{"formula": "O5 P1 Ru1", "sg": "C2/c, monoclinic", "xc": "GGA-PBE", "formation energy from the elements [eV per atom]": -1.5}
{"formula": "O3 Ru1 Sr1", "sg": "Imma, orthorhombic", "xc": "r²SCAN", "formation energy from the elements [eV per atom]": -2.0}
{"formula": "ordered HgTe0.5S0.5", "sg": "P3_221, trigonal", "xc": "r2SCAN+rVV10", "formation energy from the elements [eV per atom]": -0.2}
{"formula": "Co1 Hf2", "sg": "I4/mcm, tetragonal", "xc": "GGA-PBE", "formation energy from the elements [eV per atom]": -0.3}
{"formula": "Bi1 Ce1 Rh1", "sg": "Pnma, orthorhombic", "xc": "GGA-PBE", "formation energy from the elements [eV per atom]": -0.7}
{"formula": "Br4 H8 N2", "sg": "P-42m, tetragonal", "xc": "r2SCAN+rVV10", "formation energy from the elements [eV per atom]": -0.5}
{"formula": "CsK2Bi", "sg": "Fm-3m", "xc": "r2SCAN+rVV10", "formation energy from the elements [eV per atom]": -0.6}
{"formula": "As2 Ge1 Te4", "sg": "R-3m, rhombohedral", "xc": "r2SCAN+rVV10", "formation energy from the elements [eV per atom]": 0.0}
{"formula": "O8 Pb4 Ra1 W1", "sg": "I-4, tetragonal", "xc": "r²SCAN", "formation energy from the elements [eV per atom]": -1.9}
{"formula": "Co1 H2 O2", "sg": "P2_12_12_1, orthorhombic", "xc": "r²SCAN", "formation energy from the elements [eV per atom]": -1.0, "experiment": "Co1 H2 O2 (β, P-3m1): formation enthalpy -129.4 kcal/mol (298 K, solution and precipitation calorimetry)"}
{"formula": "F2 Na1 O2 V1", "sg": "P2_1, monoclinic", "xc": "GGA-PBE", "formation energy from the elements [eV per atom]": -2.6}
{"formula": "ordered IrGe0.25Si0.75", "sg": "Pm, monoclinic", "xc": "r²SCAN", "formation energy from the elements [eV per atom]": -0.6}
{"formula": "AuSbF8", "sg": "P-1", "xc": "r2SCAN+D4", "formation energy from the elements [eV per atom]": -1.9}
{"formula": "TiP-type HfAs", "sg": "P63/mmc", "xc": "r2SCAN+rVV10", "formation energy from the elements [eV per atom]": -1.2}
{"formula": "Ru2 S4 Zr1", "sg": "Fd-3m, cubic", "xc": "GGA-PBE", "formation energy from the elements [eV per atom]": -0.6}
{"formula": "rhombohedral GeTe", "xc": "r2SCAN+rVV10", "formation energy from the elements [eV per atom]": 0.0, "experiment": "formation enthalpy -7.8 kcal/mol (298 K)"}
{"formula": "Bi3O3SF", "sg": "Cmc21", "xc": "r2SCAN+rVV10", "formation energy from the elements [eV per atom]": -1.4}
{"formula": "Be1 Ge1 Li1", "sg": "P-6m2, hexagonal", "xc": "r²SCAN", "formation energy from the elements [eV per atom]": -0.1}
{"formula": "H1 O2 Sc1", "sg": "R-3m, rhombohedral", "xc": "GGA-PBE", "formation energy from the elements [eV per atom]": -2.6, "experiment": "H1 O2 Sc1 (orthorhombic): formation enthalpy -1093.3 kJ/mol, or -2.8328 eV/atom (298 K)"}
{"formula": "KTiTaO5", "sg": "P21/m", "xc": "r²SCAN", "formation energy from the elements [eV per atom]": -3.0}
{"formula": "Al2 B1 Os2 Sr1", "sg": "P4/mmm, tetragonal", "xc": "r²SCAN", "formation energy from the elements [eV per atom]": -0.4}
{"formula": "Cs2 S6 Ti1", "sg": "C2/c, monoclinic", "xc": "r2SCAN+rVV10", "formation energy from the elements [eV per atom]": -1.1}
{"formula": "Sr2FeAlO5", "sg": "P1", "xc": "r2SCAN+U", "formation energy from the elements [eV per atom]": -2.8}
{"formula": "Ag1 Li1 Sr2", "sg": "Fm-3m, cubic", "xc": "r²SCAN", "formation energy from the elements [eV per atom]": -0.1}
{"formula": "Ba1 Li2 Pb1", "sg": "Pmmn, orthorhombic", "xc": "r²SCAN", "formation energy from the elements [eV per atom]": -0.5}
{"formula": "Co1 Cr1 Dy2 O6", "sg": "P2_1/c, monoclinic", "xc": "r²SCAN", "formation energy from the elements [eV per atom]": -2.9}
{"formula": "Al8 Mn4 Nd1", "sg": "I4/mmm, tetragonal", "xc": "r²SCAN", "formation energy from the elements [eV per atom]": -0.4}
{"formula": "Li1 Pd1 S1", "sg": "Cmme, orthorhombic", "xc": "r²SCAN", "formation energy from the elements [eV per atom]": -0.7}
{"formula": "Cs1 Pb1", "sg": "C2/c, monoclinic", "xc": "r²SCAN", "formation energy from the elements [eV per atom]": -0.4}
{"formula": "Lu1 Ni1", "sg": "P6_3/mmc, hexagonal", "xc": "GGA-PBE", "formation energy from the elements [eV per atom]": -0.4, "experiment": "Lu1 Ni1 (phase not stated): formation enthalpy -95 kJ/mol (298 K, high temperature calorimetry)"}
{"formula": "B4 Na2 Rh3 Ru3", "sg": "P6/mmm, hexagonal", "xc": "r²SCAN", "formation energy from the elements [eV per atom]": -0.2}
{"formula": "K1 O6 P2 Y1", "sg": "P-31c, trigonal", "xc": "r²SCAN", "formation energy from the elements [eV per atom]": -2.8}